Simulation summary

HSE12s gives Ru2Rh3Pt2 (space group C2/m) an average volume per atom of 13.7 Å³/atom.

mBEEF gives the (001) face of monoclinic BiGaO<sub>3</sub> (bismuth gallium oxide) (space group P2<sub>1</sub>/c, no. 14) (11.3 Å slab) an IP of 6.13 eV.